Na2TiSe3 (C2/m) by r2SCAN+rVV10 -> mean atomic volume 22 A^3/atom
Ba2ZrPoO6 (R-3) by DFT (r2SCAN) -> electron DOS mass 1.34 m_0, minimum directional electron effective mass 0.49 m_0, maximum directional electron effective mass 0.59 m_0, energy of the next band above the CBM at the same k-point, relative to the CBM 0.37 eV, hole density-of-states effective mass 0.71 m_0, hole effective mass in the lightest direction 0.45 m_0
AuReO4 (Cmcm) by DFT (r2SCAN) -> net magnetization 0.0 Bohr magnetons per atom
NbMo2 (I4/mmm) by DFT (r2SCAN) -> ρ(300 K) for 8 nm × 8 nm wire from r2SCAN 15.7 μΩ cm
ordered AuGa0.5Al1.5 (I-42d) by DFT (r2SCAN) -> mean atomic volume 18 A^3/atom
MoP2 (Cmc21) by DFT (PBEsol) -> resistivity of a square wire of width 8 nm at 300 K 68.7 μΩ cm
ThIrSb (F-43m) by r2SCAN+rVV10 -> net magnetization 0.0 Bohr magnetons per atom
Lu3Y2Ge3 (Cmcm) by DFT (r2SCAN) -> ΔEf -0.9 eV per atom
Pb2Lu2O7 (Fd-3m), temperature: 300 by Boltzmann equation in PET-MAD, on a structure that the potential relaxed and DFT didn't -> mean phonon thermal conductivity κph at 300 K from the Peierls-Boltzmann equation with a learned interatomic potential 3.22 W/m·K, BTE-calculated κ_latt in the direction of easiest heat flow at 300 K (ML interatomic potential) 3.22 W/m·K, smallest eigenvalue of κ_lat (ML potential, phonon BTE, T = 300 K) 3.22 W/m·K, max/min LTC anisotropy at 300 K (MLIP-BTE) 1.00, isotopically pure mean κL at 300 K (MLIP, BTE) 3.22 W/m·K, mean relative phonon linewidth at 300 K (BTE, machine-learning potential) 4.5 %
verneite (Na2Ca3Al2F14) by hybrid DFT (HSE06) -> calculated Eg^dir 9.65 eV
CHAsO (Pmn21) by the Bethe-Salpeter equation (on r2SCAN's bands) -> S1 exciton binding energy (BSE) 0.424 eV, splitting between the lowest singlet and the lowest bright exciton 9 meV, first bright exciton's total oscillator strength 1.07 per nm³, oscillator strength f of the lowest-energy bright exciton, maximized over light polarization 3.2 per nm³, singlet–triplet energy gap ΔEST 44.8 meV
lithium bismuthate (R3c) by rev-vdW-DF2 -> mean atomic volume 12 A^3/atom
YHf2TaO8 (P2/c) by DFT (r2SCAN) (remark: or more) -> hole effective mass in the heaviest direction 50 m_0
Na4Ag2Se3 (Imm2) by hybrid DFT (HSE06) -> calculated Eg^dir 2.67 eV, crystallographic density Dx 3.75 g/cm^3
Na2AgAs (Cmcm) by hybrid DFT (HSE06) -> calculated Eg^dir 1.25 eV
SrRu4Sb12 (Im-3) by a learned potential, at 300 K with vibrations, on a structure that the potential relaxed and DFT didn't -> MLIP atomic volume at 300 K with phonon contributions 23.72 A^3/atom
Sc2Ni2Sn (P4/mbm) by DFT (r2SCAN) -> ΔEf -0.6 eV per atom
lutetium nickel borocarbide (I4/mmm) by time-dependent LDA -> main EELS peak energy (TDDFT) 21.2 eV
BaNiP (P-6m2) by DFT (r2SCAN) -> crystallographic density Dx 5.70 g/cm^3, decomposition energy (negative if stable) 160 meV per atom, cohesive energy (E_coh) 4.21 eV per atom, electronic density of states at the Fermi level N(EF) 0.71 per eV per atom
betaII-lithium orthovanadate by DFT (r2SCAN) -> isotopically pure average lattice thermal conductivity at 300 K (r2SCAN, BTE) 16.57 W/m·K, four-phonon contribution to the total scattering rate of heat-carrying phonons at 300 K (BTE, r2SCAN) 7 %
W3SiP2 (Amm2) by DFT (r2SCAN) -> crystallographic density Dx 12.13 g/cm^3, decomposition energy (negative if stable) 57 meV per atom, cohesive energy (E_coh) 6.20 eV per atom, electronic density of states at the Fermi level N(EF) 0.46 per eV per atom
KMgBO3 (P213) by hybrid DFT (HSE06) -> calculated Eg^dir 6.37 eV
MoSiP (P4/nmm) by DFT (r2SCAN) -> ΔEf -0.3 eV per atom
Rb2NaBiF6 (P21/c) by DFT (r2SCAN) (remark: without LO-TO splitting) -> highest-frequency Γ mode without LO–TO splitting 461 1/cm
Ni2BiTe (P-6m2) by DFT (r2SCAN) -> mean atomic volume 19 A^3/atom
Nb2VSiC (Cmcm) by DFT (r2SCAN) -> net magnetization 0.0 Bohr magnetons per atom
CaSc2B6 (P6/mmm) by DFT (r2SCAN) -> net magnetization 0.0 Bohr magnetons per atom
VMoO5(OH) (P1) by an optimally tuned hybrid (PBE-based, with a spin-orbit correction) -> calculated Eg^dir − Eg (optimally tuned hybrid) 0.06 eV
DyPd2Tl (Fm-3m) by DFT (r2SCAN) -> ΔEf -0.7 eV per atom
lithium cyanate (R3m) by DFT (r2SCAN) -> static dielectric constant κ 8
RbTl(SeO4)2 (P321) by hybrid DFT (HSE06) -> calculated Eg^dir 3.62 eV
Sr2Pt2Be (Immm) by DFT (PBEsol) -> resistivity of a square wire of width 8 nm at 300 K 19.1 μΩ cm